Simulation summary

hybrid DFT (HSE06) gives I on Ge's site in GeSi3 in P-4m2 (an ordered alloy) a distance between I and its nearest neighbor Si in the +2 charge state of 2.72 Å, a displacement of I from the lattice site in charge state +2 of 0.04 Å, a distance between I and its nearest neighbor Si in the +1 charge state of 2.71 Å, a displacement of I from the lattice site in charge state +1 of 0.09 Å, a distance between I and its nearest neighbor Si in the 0 charge state of 2.68 Å and a displacement of I from the lattice site in charge state 0 of 0.32 Å.